CaRhN in P4<sub>2</sub>/mmc | RPA@r2SCAN | formation energy: -0.55 eV per atom